Simulation summary

## m-HfO₂, La–C defect pair (La_Hf–C_O), charge 0, spin 1/2, on the O site with 4 Hf at a mean 2.20 Å, about C1 symmetry, nucleus: Hf with 6 O at 2.02 to 2.21 Å and 1 C at 2.49 Å, 2.49 Å from the atom with the most spin
hybrid DFT (HSE06) results
remark: the isotropic part lacks core polarization
¹⁷⁷Hf HFC principal value A_ii (lowest in magnitude): 67.8 MHz
principal component of A(¹⁷⁷Hf) with the second-largest magnitude: 69.4 MHz
largest-magnitude principal value of the ¹⁷⁷Hf hyperfine tensor: 105 MHz